First-principles data

When a F interstitial in cubic gallium arsenide (q = +1, no scattering by free electrons or holes) is calculated with r2SCAN + T-matrix and Boltzmann transport (remark: this method missed its lab check on dopants that give free carriers; the defect's scattering is probably a little low; rough, as an atom is too loosely held to be harmonic; its structure depends on the supercell's size), the lattice thermal conductivity at 300 K (1e17 defects/cm³) is 42.5 W/(m K), the lattice thermal conductivity at 300 K (1e18 defects/cm³) is 42.0 W/(m K), the lattice thermal conductivity at 300 K (1e19 defects/cm³) is 38.1 W/(m K), the lattice thermal conductivity at 300 K (1e20 defects/cm³) is 24.0 W/(m K) and the lattice thermal conductivity at 300 K (1e21 defects/cm³) is 8.69 W/(m K). When a C atom (in C2H5S; bonded to 2 H, C and S) of reacted EtSH (split into C2H5S (on Al) and H (on O)) on hydroxylated (1-102)-oriented α-Al<sub>2</sub>O<sub>3</sub> slab with 4.1 singly coordinated and 4.1 bridging OH groups per nm² (adsorbed at a surface density of 0.82 × 10¹⁴ per cm²) is calculated with PBEsol ΔSCF on r2SCAN+rVV10 geometries (remark: its lab check passed, but had no case like this; other products may be lower), the core-level C 1s binding energy (from the vacuum level of the adsorbate-free surface, calibrated to one measured line) is 289.98 eV. When interstitial H near the interface of HfO2 on In-terminated InP(001) (1.3 Å into the InP from interface 2, the lower cation-terminated (001) face of InP against HfO2, bonded to 1 O at charge +1, bonded to 1 Hf + 1 In at charge -1) is calculated with HSE06 (remark: one site in one model; a metastable level; its depth differs with its charge; this method missed its lab check; includes rebonding), the vertical level above valence band of InP (charge -1 to 0) is -0.17 eV, the relaxation energy after the vertical transition (charge -1 to 0) is 0.93 eV and the mass-weighted displacement ΔQ between the charge states (0/-1) is 8.2 amu^½ Å. We ran HSE06 on O_i point defect near the interface of a-HfO<sub>2</sub> on a-SiO<sub>2</sub> (a-HfO<sub>2</sub>, distance to interface 2 = 2.1 Å, q = 0: bonds to 1 Hf + 1 Si, q = -2: bonds to 2 Hf + 1 Si) (remark: one site in one model; the defect moves or rebonds away from this site; its depth differs with its charge; this method missed its lab check; includes rebonding) and found that its mass-weighted displacement ΔQ between the charge states (0/-2) is 21.4 amu^½ Å. When gaseous RuO2Br (name: bromodioxoruthenium) is calculated with binary-encounter-Bethe (BEB) theory on G0W0 levels//ωB97X-D3(BJ) (remark: not checked against measurements), the total electron-impact ionization cross section at 100 eV is 11.5 Å², the total electron-impact ionization cross section at 200 eV is 9.47 Å², the total electron-impact ionization cross section at 500 eV is 5.76 Å² and the total electron-impact ionization cross section at 1000 eV is 3.54 Å². We ran r2SCAN+rVV10 on the clean (100) surface of cubic TaN after uptake of 5.2 O atoms/nm² (surface unit cell of 0.77 nm²) (remark: a rebuilt layer, which a real surface needn't reach; from a provisional projection; the starting surface has a lower form) and found that its mean O-Ta ICOHP (added O bonded to 2 Ta) is -7.11 eV and its mean O-Ta bond order ICOBI (added O bonded to 2 Ta) is 0.91. We ran r2SCAN+rVV10 on the etch step *YF3 + *O + HF(g) + H2O(g) → *YF3-F + *O-H + H2O(g) (HF splitting its H-F bond over YF3 and O, with H2O as the proton's relay) on fluorinated bixbyite Y<sub>2</sub>O<sub>3</sub>(111), with 9.3 F per nm² (1.94 nm² supercell) (remark: not checked against measurements; the surface has many forms, and lower ones may exist) and found that its activation barrier (from the adsorbed state) is 0.92 eV, its transition-state energy (relative to the separated reactants) is -0.68 eV and its reverse barrier (from the adsorbed products) is 0.49 eV. We ran r2SCAN ΔSCF on an In atom (neighbours O at 2.12, 2.12, 2.16, 2.19, 2.33 and 2.46 Å; nearest metal Zn at 3.23 Å; 3.67 Å from the defect) at interstitial H (charge +1; as a hydroxyl; nearest metals Ga at 2.3 Å, In at 2.5 Å, Ga at 2.8 Å, In at 2.9 Å and Zn at 3.0 Å) in non-crystalline In–Ga–Zn oxide with [In]:[Ga]:[Zn] = 5:1:3 (remark: not checked against measurements; a learned potential made the glass; includes a lasting rearrangement of the glass; without the cell's charged background, about 0.2 eV higher per unit of positive charge) and found that its core-level In 3d binding-energy shift (relative to its element's mean in the defect-free film) is -0.20 eV. We ran HSE06 on Re on Si's site in Si2CN4 in Aea2 (with the pure elements as reservoirs) (remark: a hybrid suits this metal reservoir poorly; not checked against measurements) and found that its formation energy with Fermi level at valence band top (charge -3) is 18.81 eV. We ran r²SCAN on an O₂Si≡Si• centre near the SiO<sub>2</sub>/Si(110) interface (1.4 Å into the amorphous SiO2 from interface 1, total charge 0, reaction: among the atoms of Si• + H2S, a step that breaks S-H and forms Si-H) (remark: one path at one site in one model; a more direct path may be much lower; the reactants have a lower arrangement; the products have a lower arrangement; only H's modes are counted; not checked against measurements) and found that its zero-point correction to the forward barrier (with hydrogen) is -0.086 eV, its zero-point correction to the forward barrier (with deuterium) is -0.061 eV, its zero-point correction to the reverse barrier (with hydrogen) is -0.089 eV, its zero-point correction to the reverse barrier (with deuterium) is -0.063 eV, its zero-point correction to the reaction energy (with hydrogen) is 0.003 eV and its zero-point correction to the reaction energy (with deuterium) is 0.002 eV. When a pair made of Si on the C site and a vanadium dopant on a Si site in 4H-silicon carbide (lowest-energy structure taken separately for each charge) is calculated with HSE06 (remark: not checked against measurements), the lowest principal value of the elastic dipole (positive if it expands the crystal) (charge -1, Fermi level at the valence band top) is 20.3 eV, the middle principal value of the elastic dipole (positive if it expands the crystal) (charge -1, Fermi level at the valence band top) is 29.6 eV and the highest principal value of the elastic dipole (positive if it expands the crystal) (charge -1, Fermi level at the valence band top) is 29.6 eV. When an O atom (bonded to 3 In and 1 Zn; 3.49 Å from the defect) at an O vacancy holding two H (charge +2; as one H on metal and a hydroxyl; the missing O was bonded to 4 In; nearest metals In at 2.2 Å, In at 2.2 Å, In at 2.5 Å, Zn at 3.0 Å and In at 3.1 Å) in non-crystalline In–Ga–Zn oxide with [In]:[Ga]:[Zn] = 2:1:3 is calculated with r²SCAN (remark: such values missed their lab check; a learned potential made the glass; includes a lasting rearrangement of the glass), the quadrupole coupling C_Q of ¹⁷O is 2.47 MHz and the field-gradient asymmetry η is 0.43. When TaCl5 adsorbed on bare Pt(111) (coverage 0.94 per nm², intact) is calculated with rev-vdW-DF2 (remark: the same calculation in r2SCAN+rVV10 missed its lab check), the adsorption energy (negative if bound) is -1.81 eV. When the gas-phase ligand exchange SiH(N(CH3)2)3 + SiH2Cl2 → SiCl(N(CH3)2)3 + SiH3Cl is calculated with transition-state theory with Eckart tunneling on PBE0-D3(BJ)//ωB97X-D3(BJ) (remark: not checked against measurements; part of the path wasn't followed, so the barrier may be higher), the log10 of the rate constant in cm³ molecule⁻¹ s⁻¹ (100 °C, high-pressure limit) is -32.0, the log10 of the rate constant in cm³ molecule⁻¹ s⁻¹ (200 °C, high-pressure limit) is -28.5, the log10 of the rate constant in cm³ molecule⁻¹ s⁻¹ (300 °C, high-pressure limit) is -26.2 and the log10 of the rate constant in cm³ molecule⁻¹ s⁻¹ (400 °C, high-pressure limit) is -24.5. When an O vacancy with added H and F near the interface of orthorhombic Hf0.5Zr0.5O2(100) on amorphous SiO2 (0.7 Å into the orthorhombic Hf0.5Zr0.5O2 from interface 1) is calculated with HSE06 (remark: one site in one model; its depth differs with its charge; not checked against measurements), the binding energy (positive if bound) relative to a free H atom and a free F atom (charge 0 before and after) is 8.89 eV. We ran HSE06 on Al on Hf's site next to La on Hf's site in HfZrO4 in Pc (polar orthorhombic phase, Hf and Zr in alternate (001) planes, charge -1, spin 1/2, about C1 symmetry, nucleus: O with 1 Al at 2.00 Å, 1 Hf at 2.08 Å, 1 O at 2.20 Å and 1 Zr at 2.22 Å, 2.2 Å from the atom with the most spin) (remark: this charge is never the stable one) and found that its isotropic ¹⁷O hyperfine coupling a is -69.6 MHz, its axial ¹⁷O hyperfine coupling b (A∥ = a + 2b) is -57.7 MHz, its quadrupole coupling eQVzz/h of ¹⁷O is -4.71 MHz, its field-gradient asymmetry η is 0.21, its net spin on the atom (in its Voronoi cell) is 0.352 electrons and its net s spin on the atom (in its PAW sphere) is 0.011 electrons.